First-principles data

Crystal & Space group & Functional & Remark & Highest-frequency Γ mode without LO–TO splitting [1/cm] \\
\hline
ordered Hf$_{0.5}$Ti$_{0.5}$GeSi & #22 & MACE-MPA-0 (machine-learned potential) & without LO-TO splitting & 298 \\